Calculations on Sc3CrC2N2 (P63/mmc) (double counting: fixed, bands: r2scan, kelvin: 600) with r2SCAN+DMFT at 600 K with a fixed double counting, paramagnetic yield a DMFT spectral gap in the paramagnetic state of 0.0 eV, a m*/m_DFT from DMFT of 1.25, a linear specific-heat coefficient γ (DMFT, per f.u.) of 7.8 mJ/(mol K²), a max. long-lived local moment mz (DMFT, PM phase) of 0.37 μ_B and a maximum DMFT instantaneous local moment √⟨m_z²⟩ of 1.91 μ_B.
With r2SCAN meta-GGA, we obtain for Sc2Ir5SnB2 (P4/mbm, tetragonal) a shear modulus G of 118 GPa and a modulus of elasticity of 305 GPa.
Calculations on CuNiGaS3 (C2221, orthorhombic) with r2SCAN meta-GGA yield a largest site-resolved magnetic moment of 1.24 μ_B, a magnetisation μ0M of 0.00 T and an energy advantage of parallel spin alignment over the best alternative arrangement of -28 meV per magnetic atom.
Calculations on W5Si2 (P4/mmm) with r2SCAN meta-GGA yield a net spin moment of 0.00 Bohr magnetons per atom.
Calculations on the (001) surface of LuMoO4F (P21/c) with r2SCAN meta-GGA yield a surface energy γ of 0.62 J/m².
With r2SCAN meta-GGA, we obtain for MnSe2 (Pnnm, orthorhombic) a largest site-resolved magnetic moment of 4.31 μ_B, a magnetisation μ0M of 0.00 T and an energy advantage of parallel spin alignment over the best alternative arrangement of -86 meV per magnetic atom. In the lab, MnSe2 (P-3m1) shows a saturation moment per atom of 1.3 μB (monolayer, film, approximate, MBE-grown on GaSe-seeded GaAs). In the lab, MnSe2 (cubic, Pa-3) shows an ordered moment of 5 μB (for Mn, 4.2 K).
With r2SCAN+rVV10, we obtain for HfO2 (Pbcn) a net spin moment of 0.00 Bohr magnetons per atom.
With r2SCAN+rVV10, we obtain for Hg5GaP2O (I212121, orthorhombic) a net spin moment of 0.00 Bohr magnetons per atom.